DFT results

HSE06 on r2SCAN geometries gives an O atom (bonded to 3 Ga; 3.29 Å from the defect) at interstitial H (charge -1; as a hydroxyl; nearest metals Zn at 2.4 Å, Ga at 2.4 Å, Zn at 2.4 Å, Zn at 2.6 Å and Ga at 3.2 Å) in a-GaZnO (Ga:Zn = 1:1) (remark: such values missed their lab check; a learned potential made the glass; metals trap two of the electrons; includes a lasting rearrangement of the glass) a ¹⁷O C_Q of 5.23 MHz. r2SCAN with semicore states predicts that an O atom (bonded to 2 Ga and 1 Zn at 1.84 to 1.96 Å) in a-GaZnO (Ga:Zn = 5:1) (defect-free, quenched sample 5) (remark: such values missed their lab check; a learned potential made the glass) has a ¹⁷O C_Q of 5.02 MHz. LAK on r2SCAN geometries predicts that an O atom (bonded to 2 In and 1 Ga; 3.35 Å from the defect) at an O vacancy holding one H (charge -1; as H on metal; the missing O was bonded to 1 In and 2 Ga; nearest metals Ga at 1.3 Å, Ga at 1.8 Å, In at 2.4 Å, Ga at 3.1 Å and Ga at 3.6 Å) in amorphous In-Ga oxide (In:Ga = 1:5) (remark: such values missed their lab check; a learned potential made the glass; the structure isn't a minimum in HSE06; it may ionize in a larger cell; metals trap two of the electrons, and in HSE06 such forms are almost never as stable as charge +1) has a ¹⁷O C_Q of 3.84 MHz.